Calculated properties

| crystal | symmetry | case | method | remark | result |
|---|---|---|---|---|---|
| Sr$_{2}$InGaS$_{5}$ | Cmc2$_{1}$ | conduction-band electrons | HSE06 + SOC | - | Seebeck coefficient at 300 K (doping 1e+18 per cm³) -446 μV/K; Seebeck coefficient at 300 K (doping 1e+19 per cm³) -255 μV/K; Seebeck coefficient at 300 K (doping 1e+20 per cm³) -107 μV/K; Seebeck coefficient at 300 K (doping 1e+21 per cm³) -34 μV/K |
| ordered Mg$_{0.25}$Zn$_{0.75}$S | P-43m | conduction-band electrons | HSE06 + SOC | - | Seebeck coefficient at 300 K (doping 1e+18 per cm³) -298 μV/K; Seebeck coefficient at 300 K (doping 1e+19 per cm³) -124 μV/K; Seebeck coefficient at 300 K (doping 1e+20 per cm³) -32 μV/K |
| CuIn$_{2}$AsTe$_{2}$ | I-4m2 | p-type conduction | HSE06 + SOC | - | Seebeck coefficient at 300 K (doping 1e+18 per cm³) 401 μV/K; Seebeck coefficient at 300 K (doping 1e+19 per cm³) 221 μV/K; Seebeck coefficient at 300 K (doping 1e+20 per cm³) 89 μV/K; Seebeck coefficient at 300 K (doping 1e+21 per cm³) 29 μV/K |
| KLaGeS$_{4}$ | P2$_{1}$ | p-type conduction | r²SCAN + SOC | - | Seebeck coefficient at 300 K (doping 1e+18 per cm³) 577 μV/K; Seebeck coefficient at 300 K (doping 1e+19 per cm³) 379 μV/K; Seebeck coefficient at 300 K (doping 1e+20 per cm³) 186 μV/K; Seebeck coefficient at 300 K (doping 1e+21 per cm³) 29 μV/K |
| YAuSn | P6$_{3}$mc | conduction-band electrons | r²SCAN + SOC | The undoped crystal's own electrons and holes change the coefficient by 10 μV/K or more up to 10²¹ per cm³ at 300 K, up to 10²¹ at 600 K and up to 10²¹ at 900 K, and the second set's often at heavier doping and lower temperature too. Those values hang on the overlap, and on giving electrons and holes the same relaxation time. r2SCAN can close a real gap. HSE06 gives these bands no gap | Seebeck coefficient at 300 K (doping 1e+18 per cm³) -17 μV/K; Seebeck coefficient at 300 K (doping 1e+19 per cm³) -18 μV/K; Seebeck coefficient at 300 K (doping 1e+20 per cm³) -21 μV/K; Seebeck coefficient at 300 K (doping 1e+21 per cm³) -33 μV/K |
| B1 gallium nitride | - | conduction-band electrons | HSE06 + SOC | - | Seebeck coefficient at 300 K (doping 1e+18 per cm³) -413 μV/K; Seebeck coefficient at 300 K (doping 1e+19 per cm³) -222 μV/K; Seebeck coefficient at 300 K (doping 1e+20 per cm³) -72 μV/K |
| Li$_{2}$MgSi | P-43m | conduction-band electrons | r²SCAN + SOC | The undoped crystal's own electrons and holes change the coefficient by 10 μV/K or more up to 10¹⁹ per cm³ at 600 K and up to 10²⁰ at 900 K, and the second set's often at heavier doping and lower temperature too. Those values, of which some even have their sign reversed, hang on the gap, and on giving electrons and holes the same relaxation time. r2SCAN usually makes a gap too narrow. HSE06 gives these bands a gap of 0.49 eV | Seebeck coefficient at 300 K (doping 1e+18 per cm³) -514 μV/K; Seebeck coefficient at 300 K (doping 1e+19 per cm³) -324 μV/K; Seebeck coefficient at 300 K (doping 1e+20 per cm³) -136 μV/K; Seebeck coefficient at 300 K (doping 1e+21 per cm³) -32 μV/K |
| ordered Cs$_{0.5}$Li$_{0.5}$Br | P4/nmm | p-type conduction | HSE06 + SOC | - | Seebeck coefficient at 300 K (doping 1e+18 per cm³) 640 μV/K; Seebeck coefficient at 300 K (doping 1e+19 per cm³) 442 μV/K; Seebeck coefficient at 300 K (doping 1e+20 per cm³) 244 μV/K; Seebeck coefficient at 300 K (doping 1e+21 per cm³) 72 μV/K |
| CsSbF6 | R-3 | holes | r²SCAN + SOC | The holes are so heavy that they may hop rather than move in bands, which the calculation assumes | Seebeck coefficient at 300 K (doping 1e+18 per cm³) 876 μV/K; Seebeck coefficient at 300 K (doping 1e+19 per cm³) 677 μV/K; Seebeck coefficient at 300 K (doping 1e+20 per cm³) 479 μV/K; Seebeck coefficient at 300 K (doping 1e+21 per cm³) 280 μV/K |
| LuVO4 | Cmcm | holes | r²SCAN + SOC | - | Seebeck coefficient at 300 K (doping 1e+18 per cm³) 726 μV/K; Seebeck coefficient at 300 K (doping 1e+19 per cm³) 528 μV/K; Seebeck coefficient at 300 K (doping 1e+20 per cm³) 332 μV/K; Seebeck coefficient at 300 K (doping 1e+21 per cm³) 152 μV/K |
| CaHPO$_{4}$·2H$_{2}$O | Cc | p-type conduction | r²SCAN + SOC | The holes are so heavy that they may hop rather than move in bands, which the calculation assumes | Seebeck coefficient at 300 K (doping 1e+18 per cm³) 790 μV/K; Seebeck coefficient at 300 K (doping 1e+19 per cm³) 592 μV/K; Seebeck coefficient at 300 K (doping 1e+20 per cm³) 394 μV/K; Seebeck coefficient at 300 K (doping 1e+21 per cm³) 196 μV/K |
| SiO$_{2}$ (silica) | I-42d | p-type conduction | r²SCAN + SOC | - | Seebeck coefficient at 300 K (doping 1e+18 per cm³) 736 μV/K; Seebeck coefficient at 300 K (doping 1e+19 per cm³) 538 μV/K; Seebeck coefficient at 300 K (doping 1e+20 per cm³) 342 μV/K; Seebeck coefficient at 300 K (doping 1e+21 per cm³) 166 μV/K |
| Th(NO$_{3}$)$_{2}$(OH)$_{2}$·2H$_{2}$O | C2/c | conduction-band electrons | r²SCAN + SOC | The electrons are so heavy that they may hop rather than move in bands, which the calculation assumes | Seebeck coefficient at 300 K (doping 1e+18 per cm³) -700 μV/K; Seebeck coefficient at 300 K (doping 1e+19 per cm³) -501 μV/K; Seebeck coefficient at 300 K (doping 1e+20 per cm³) -304 μV/K; Seebeck coefficient at 300 K (doping 1e+21 per cm³) -110 μV/K |
| CuMg$_{2}$AlSe$_{4}$ | I-42m | p-type conduction | HSE06 + SOC | - | Seebeck coefficient at 300 K (doping 1e+18 per cm³) 572 μV/K; Seebeck coefficient at 300 K (doping 1e+19 per cm³) 377 μV/K; Seebeck coefficient at 300 K (doping 1e+20 per cm³) 208 μV/K; Seebeck coefficient at 300 K (doping 1e+21 per cm³) 97 μV/K |
| Ag$_{2}$S (silver sulphide) | Cmcm | conduction-band electrons | HSE06 + SOC | - | Seebeck coefficient at 300 K (doping 1e+18 per cm³) -401 μV/K; Seebeck coefficient at 300 K (doping 1e+19 per cm³) -212 μV/K; Seebeck coefficient at 300 K (doping 1e+20 per cm³) -74 μV/K; Seebeck coefficient at 300 K (doping 1e+21 per cm³) -38 μV/K |
| BaAgP | P6$_{3}$/mmc | conduction-band electrons | HSE06 + SOC | - | Seebeck coefficient at 300 K (doping 1e+18 per cm³) -503 μV/K; Seebeck coefficient at 300 K (doping 1e+19 per cm³) -308 μV/K; Seebeck coefficient at 300 K (doping 1e+20 per cm³) -136 μV/K; Seebeck coefficient at 300 K (doping 1e+21 per cm³) -59 μV/K |